DFT (PBE) gives La2ScTiO6 (I4/m) an E_f of -3.31 eV per atom.
DFT (PBE) gives lithium niobite (LiNbO2) (remark: doubtful: it includes the strain energy of another functional's geometry) an E_f of -2.47 eV per atom.